Simulation summary

Crystal, System, Theory, Distance r(As–Zr) to the 2nd nearest of the Zr atoms adjacent to As or to its site before relaxation [Å], As–Zr bond-stretching force constant k (2nd closest Zr among the neighbours of As and of its original site) [eV/Å²], "3rd shortest As–Zr distance, counting neighbors of As and of its unrelaxed position [Å]", As–Zr stretching force constant for the 3rd nearest Zr among the neighbors of As and of its initial site [eV/Å²], As–O distance (6th nearest O among the neighbors of As and of its original site) [Å], As–O stretching force constant for the 6th nearest O among the neighbors of As and of its initial site [eV/Å²]
monoclinic zirconia, "point defect As_{O}, threefold O site, charge +5, As relaxed off the site, like an interstitial beside a vacancy", PBEsol, 3.00, 5.6, 3.18, 3.1, 3.20, -0.7